DFT results

| formula | symmetry | case | method | remark | result |
|---|---|---|---|---|---|
| adsorbed PH3 on Co(0001) | - | - | optB88-vdW//rev-vdW-DF2 | the same calculation in rev-vdW-DF2 missed its lab check on binding energies; some starts fell apart, so it may be short-lived | harmonic Gibbs free energy of adsorption at 10 Pa and 200 °C -0.17 eV; harmonic Gibbs free energy of adsorption at 10 Pa and 300 °C 0.05 eV; harmonic Gibbs free energy of adsorption at 10 Pa and 400 °C 0.27 eV |
| a-SiO2 slab with 4.1 surface OH per nm² | - | bis(tert-butylimido)bis(dimethylamido)molybdenum adsorbed on a full inhibitor layer of acetic acid (bound by AcOH + OH* → C2H3O2* + H2O; 3.4 per nm²), less one molecule per cell,, surface cell area 1.45 nm² | rev-vdW-DF2//r2SCAN+rVV10 | not checked against measurements; one patch of a glass that a learned potential made; the slab has a lower form | adsorption energy of the intact molecule, negative when bound -0.81 eV |
| dissociative ionization of gaseous MnI(CO)4 by electron impact to give MnI(CO)3 + CO⁺ + 2 e⁻ | - | - | ωB97M-V//ωB97X-D3(BJ) | not checked against measurements; a ground state's spin is unsure | thermochemical onset at 0 K 15.27 eV |
| Rh | Fm-3m | vacancy-mediated migration of silicon, on the Rh sublattice, in a pair with one Rh vacancy | PBEsol on r2SCAN geometries | the same calculation in r2SCAN missed its lab check on differences between solutes | activation energy for diffusion including vacancy formation, thermal equilibrium vacancies 3.35 eV; activation energy for diffusion with a frozen-in vacancy concentration 1.18 eV |
| L12 Al3Sc(111) / about 10 Å of melt-quenched TiN / L12 Al3Sc(111) junction | - | lowest-energy of 3 small cells, bottom to top, close-packed rows parallel, twin-related leads | RPBE | the same calculation in r2SCAN missed its lab check; a learned potential made the glass; the film has reacted with the leads; the parted faces rebuild | relaxed separation work at the cut weakest under rigid separation 1.90 J m-2 |
| ClF adsorbed on the clean Cu(111) surface | - | coverage 1.14 per nm², reacted: split into F (on Cu) and Cl (on Cu), 1 Cl-F bond opened | vdW-DF2 | - | shortest adsorbate–surface Cl–Cu distance 2.45 angstrom |
| a-Ta2O5 slab with 4.7 surface OH per nm² | - | reaction MoOF4 → MoOF3* + F*, surface cell area 1.27 nm² | rev-vdW-DF2//r2SCAN+rVV10 | not checked against measurements; one patch of a glass that a learned potential made; the slab has a lower form | adsorbed-product state energy with respect to the isolated reactants -0.96 eV |
| gas-phase dissociative electron attachment e⁻ + MoO(OEt) → MoO + OEt⁻ | - | - | CCSD(T)//ωB97X-D3(BJ) | not checked against measurements; some of this molecule's thresholds have a large triples correction | thermochemical onset at 0 K 2.98 eV |